{"compound": "gaseous BMe2(Me-amd)", "system": "name: (N,N'-dimethylacetamidinato)dimethylborane", "method": "ωB97X-D3(BJ)", "zero-point energy [eV]": 5.745}
{"compound": "Ta(110) with 0.8 Cl/nm² on the terrace", "system": "etch step *TaCl2 + *Cl → TaCl3(g) (the Ta is an adatom, and takes Cl from the terrace), surface area of 1.23 nm² per cell", "method": "transition-state theory on r²SCAN+rVV10", "remark": "not checked against measurements; a higher saddle may lie on the way; the products lie above the transition state; the saddle may be that of another motion", "log10 of the rate constant of crossing the barrier in s⁻¹ (25 °C)": -0.4, "log10 of the rate constant of crossing the barrier in s⁻¹ (250 °C)": 5.3, "log10 of the rate constant of crossing the barrier in s⁻¹ (600 °C)": 8.3}
{"compound": "HfN", "space_group": "Fm-3m", "system": "vacancy-mediated migration of Fe, Hf sublattice, paired with V_Hf, rich limits at the elemental references or the onset of spontaneous vacancy formation, other compounds not considered", "method": "RPBE on r²SCAN geometries", "remark": "the same calculation in r2SCAN missed its lab check; diffusion in real samples may be far faster", "activation energy of diffusion with equilibrium vacancies (Hf-rich) [eV]": 3.58, "activation energy of diffusion with equilibrium vacancies (N-rich) [eV]": 2.82}
{"compound": "Si–N bond cleavage by aqueous OH⁻ in the silicon nitride cluster model Si(OH)3-NHSiH3", "system": "6 extra explicit H2O, [etchant] = 1 M, associative alternative to the lowest pathway found", "method": "ωB97M-V/C-PCM//B3LYP-D4", "remark": "this method missed its lab check; ωB97M-V's Si-N barriers are far below those from measured etch rates", "Gibbs energy barrier at 25 °C (largest rise from the reactants or any minimum reached first) [kJ/mol]": 67.7}
{"compound": "alpha-Al2O3", "space_group": "R-3c", "system": "Ge–Zr complex (Ge_{Al}–Zr_{Al}), charge +1, spin 1/2, about C3 symmetry, nucleus: O with 1 Ge at 1.82 Å and 3 Al at 1.88 to 2.06 Å, 1.82 Å from the atom with the most spin, mean of 3 alike", "method": "r²SCAN on HSE06 geometries", "remark": "this charge is never the stable one; in a test radical the isotropic part was over 25% off the all-electron value", "isotropic ¹⁷O hyperfine coupling a [MHz]": -52.7, "axial ¹⁷O hyperfine coupling b (A∥ = a + 2b) [MHz]": -9.09}
{"compound": "monoclinic HfO2", "space_group": "P21/c", "system": "W on Hf's site next to a vacancy of O, charge 0, spin 1, on the O site with 4 Hf at a mean 2.20 Å, about C1 symmetry, nucleus: Hf with 7 O at 2.04 to 2.25 Å, 3.4 Å from the atom with the most spin", "method": "PBEsol on HSE06 geometries", "remark": "hardly checked against measurements for such a metal; the isotropic part lacks core polarization", "isotropic ¹⁷⁷Hf hyperfine coupling a [MHz]": 13.6, "axial ¹⁷⁷Hf hyperfine coupling b (A∥ = a + 2b) [MHz]": 0.34}
{"compound": "free-standing Hf0.5Zr0.5O2 slab (parent phase: polar orthorhombic Pca21, orientation: (100), cation layers: 6)", "system": "polar along c, Hf and Zr alternating plane by plane, 1×2 supercell, clean, 1 Be replacing Hf and 1 missing O per 51 Å² cell, dopants placed in the subsurface cation layer of the face that had the lower vacuum level prior to doping", "method": "r²SCAN on r²SCAN+rVV10 geometries", "remark": "not checked against measurements; the doped film is only metastable", "solution energy (taking up wurtzite BeO and giving off monoclinic HfO2) [eV per Be]": 1.389, "change on doping in the vacuum-level step (face with the higher vacuum level before doping minus face with the lower vacuum level before doping) [eV]": -0.26}
{"compound": "HfAl3", "space_group": "I4/mmm", "system": "unsupported Ø 0.94 nm nanowire with [001] axial orientation, made, D022, Al27Hf9 per repeat unit, i.e. 36 atoms", "method": "PBEsol on rescaled r²SCAN geometries", "remark": "not checked against measurements; partly reconstructed from the ideal cut; a lower structure may have been missed", "excess energy over the bulk crystal (0 K) [eV/atom]": 0.890, "excess energy per nominal surface area (0 K) [J/m²]": 1.97}
{"compound": "C on Ga's site with added H near the interface of Si3N4 on the polar faces of GaN", "system": "0.5 Å into the GaN from interface 1, the Ga face, (0001), of GaN against Si3N4", "method": "TASK", "remark": "one site in one model; a metastable level in HSE06; includes a wider rearrangement of the stack; the same calculation in HSE06 missed its lab check", "transition level above valence band of GaN (+2/+1) [eV]": 1.70, "transition level above valence band of GaN (+1/0) [eV]": 1.69}
{"compound": "a single Sn adatom on monolayer WSe2", "method": "r²SCAN+rVV10", "remark": "this method missed its lab check on barriers", "hopping diffusion barrier in the easiest direction [eV]": 0.339}
{"compound": "amorphous oxide of Ga and Zn in the atomic ratio 1:1", "system": "O atom (bonded to 1 Ga and 2 Zn; 2.37 Å from the defect) at an O vacancy (charge +2; the missing O was bonded to 2 Ga and 2 Zn; nearest metals Ga at 1.8 Å, Ga at 2.0 Å, Zn at 2.1 Å, Zn at 2.6 Å and Zn at 3.4 Å)", "method": "HSE06 on r²SCAN geometries", "remark": "such values missed their lab check; a learned potential made the glass", "quadrupole coupling C_Q of ¹⁷O [MHz]": 5.16}
{"compound": "W in place of Hf at the 180° domain wall on (100) in polar orthorhombic (Pca21) HfO2", "system": "with the tetragonal pattern reversed and the polar layers in register, charge +2, defect at (0, 0, 0) of the non-polar parent's cell, one defect per 51 Å² of wall, wall moving with oxygen crossing the cation plane", "method": "PBEsol on r²SCAN+rVV10 geometries", "remark": "not checked against measurements; uncorrected for its images' field, which can attract the wall", "barrier for the wall to step through the defect (easier direction) [eV]": 0.161, "barrier for the wall to step through the defect (harder direction) [eV]": 0.276, "highest overall climb for the wall to pass the defect (easier direction) [eV]": 0.262, "highest overall climb for the wall to pass the defect (harder direction) [eV]": 0.276}
{"compound": "bare Ge(100) p(2×2) surface with tilted dimers", "system": "Si atom (in C4H13N2Si; bonded to H and 2 N, and to Ge of the surface) of the adsorbed product of the step SiH(NMe2)3 → SiH(NMe2)2* + NMe2*, adsorption density 0.78 nm⁻²", "method": "r²SCAN+rVV10", "remark": "the product may have lower forms", "bond length Si-H [Å]": 1.48, "shortest bond length Si-N [Å]": 1.70, "longest bond length Si-N [Å]": 1.89, "bond length Si-Ge (to the surface) [Å]": 2.37, "height above the adsorbate-free surface's top heavy atom [Å]": 1.8}
{"compound": "amorphous In-Zn oxide (In:Zn = 1:2)", "system": "In atom (bonded to 6 O; 2.78 Å from the defect) at interstitial H (charge -1; as a hydroxyl; nearest metals Zn at 2.5 Å, Zn at 2.7 Å, In at 2.8 Å, Zn at 2.8 Å and In at 3.1 Å)", "method": "HSE06 on r²SCAN geometries", "remark": "such values missed their lab check, which had only other elements; a learned potential made the glass; it may ionize in a larger cell; metals trap two of the electrons, and in HSE06 such forms are almost never as stable as charge +1; includes a lasting rearrangement of the glass", "quadrupole coupling C_Q of ¹¹⁵In [MHz]": -76}
{"compound": "the reaction Ir(CH2CHCH2)(CO)3* → Ir(CO)3* + CH2CHCH2* on Ir(111) precovered with 5.6 NH per nm²", "system": "1.61 nm² cell", "method": "rev-vdW-DF2", "remark": "this method missed its lab check on clean surfaces' barriers; a bond is so stretched that an adsorbate may be little more than its pieces; a ligand is bound by another atom than usual; the layer rearranges into a higher form than its reference, and a lower one may exist; an adsorbed state may be short-lived; the layer has a lower arrangement that the search missed; the barrier may be far too high, as the path may not begin at the reactant's lowest pose; the search may have missed a lower arrangement of the layer; the barrier may be far too high, as the top wasn't joined to the reactant; no saddle, as the path falls straight to the products", "energy of the proposed path's top above the adsorbed reactant [eV]": 0.94}
{"compound": "Mg3CdTe4", "space_group": "P-43m", "system": "As on Te's site, an ordered alloy", "method": "DD-RSH-CAM", "distance from the As atom to its nearest neighbour, Te (charge +3) [Å]": 2.60, "displacement of the As atom from the lattice site (charge +3) [Å]": 1.71, "distance from the As atom to its nearest neighbour, Mg (charge +1) [Å]": 2.57, "displacement of the As atom from the lattice site (charge +1) [Å]": 0.89, "distance from the As atom to its nearest neighbour, Mg (charge 0) [Å]": 2.62, "displacement of the As atom from the lattice site (charge 0) [Å]": 0.12}
{"compound": "reaction Ni(CH2CHCH2)(Cp)* → Ni(CH2CCH2)(Cp)* + H* on Ni-terminated δ-Ni2Si(100) (axes b < a < c) precovered with 13.4 Si per nm²", "system": "in-plane cell area 1.05 nm²", "method": "harmonic transition-state theory on RPBE//rev-vdW-DF2", "remark": "the surface itself rearranges; may be too fast, as any rise to the separated fragments isn't counted", "log10 of the forward rate constant in s⁻¹ (200 °C)": -10.2, "log10 of the forward rate constant in s⁻¹ (300 °C)": -6.0, "log10 of the forward rate constant in s⁻¹ (400 °C)": -3.0, "log10 of the reaction probability per collision from the gas (300 °C)": -16.4}
{"compound": "one Mg atom replacing one Si atom 5.3 Å under the Si-terminated (021) face of ZrSi2", "system": "b > a > c", "method": "RPBE on rescaled rev-vdW-DF2 geometries", "remark": "the same calculation in rev-vdW-DF2 missed its lab check on pure metals", "substitution energy (Mg taken from solid Mg, Si returned to solid Si) [eV]": 1.20}
{"compound": "two-layer ZrSSe on PtSe2 heterostructure in the AbC AcB stacking, with S-Zr-Se sequence from the bottom in the top layer", "system": "registry given bottom first, anions in caps, strained to a shared lattice constant a", "method": "optB86b-vdW", "remark": "not checked against measurements", "valence band maximum relative to the vacuum above [eV]": -5.741, "conduction band minimum relative to the vacuum above [eV]": -5.362}
{"compound": "aqueous PAA + HF oxidation of the Ge–Si bond of Ge(OH)3–SiH3, a SiGe cluster model", "system": "microsolvated by 3 additional waters, 1 M etchant with its components preassociated, oxidation via a stepwise route", "method": "ωB97M-V/C-PCM//B3LYP-D4", "remark": "this method missed its lab check; in ωB97M-V/SMD it lies below a neighboring minimum, so is no barrier from that side", "Gibbs energy of the third transition state relative to the separated reactants (H transfer, 25 °C) [kJ/mol]": 47.4, "Gibbs energy of the sixth transition state relative to the separated reactants (H transfer, 25 °C) [kJ/mol]": -24.8}
{"compound": "fluorinated MgO(111), with 13.1 F per nm²", "system": "reaction Mg* + 2 F* + 2 CH4(g) → Mg vacancy + Mg(CH3)2(g) + 2 HF(g) at a top Mg atom (originally bonded to 3 O and 3 F), surface area of 1.22 nm² per cell", "method": "ωB97M-V//r²SCAN+rVV10", "remark": "r2SCAN+rVV10 missed its lab check on which materials etch", "overall reaction energy per atom removed [eV]": 11.08}
{"compound": "parallel bilayer of H-WTe2 on SnS2 midway between AbC AbA and AbC BcB stacking", "system": "registry given bottom first, anions in caps, strained to a shared lattice constant a", "method": "optB86b-vdW", "remark": "not checked against measurements; rough, as the gap is nearly or fully closed", "electrostatic potential step (vacuum above minus below) [mV]": 378.7}
{"compound": "Cu(100) clean surface", "system": "reaction N2H4 → NHNH2* + H* (dissociative adsorption), A = 1.01 nm² per surface cell", "method": "RPBE//r²SCAN+rVV10", "remark": "not checked against measurements", "adsorption energy before reaction (negative if bound) [eV]": -0.20, "reaction energy (from the separated reactants to the product) [eV]": 0.06}
{"compound": "AlN", "system": "C–Hf complex (C_{N}–Hf_{Al}), charge -1, spin 1/2, about Cs symmetry, nucleus: C with 3 Al at 1.90 to 1.91 Å and 1 Hf at 2.05 Å, part of the defect, 2.05 Å from the atom with the most spin", "method": "PBEsol on HSE06 geometries", "remark": "rough, as it's sensitive to the k-mesh", "isotropic ¹³C hyperfine coupling a [MHz]": 12.0, "axial ¹³C hyperfine coupling b (A∥ = a + 2b) [MHz]": 0.80}